{"formula": "TlIn2F7", "sg": "Immm", "xc": "HSE06", "calculated minimum direct band gap [eV]": 5.07, "calculated band-gap energy (incl. SOC) [eV]": 5.03}
{"formula": "Ba2AlNbO6", "sg": "#186", "xc": "HSE06", "calculated minimum direct band gap [eV]": 4.29, "calculated band-gap energy (incl. SOC) [eV]": 4.29}